Formula, Symmetry, System, Functional, Remark, ¹¹⁵In isotropic hyperfine constant [MHz], "Axial component of the ¹¹⁵In hyperfine tensor, (A∥ − a_iso)/2 [MHz]"
bixbyite In2O3, Ia-3, "Bi on In's site, charge +1, spin 1/2, on the In site with 6 O at a mean 2.19 Å, about C2 symmetry, nucleus: In with 6 O at 2.13 to 2.22 Å, 3.89 Å from the atom with the most spin, mean of 2 alike", PBEsol on HSE06 geometries, the isotropic part lacks core polarization, 37.0, 1.20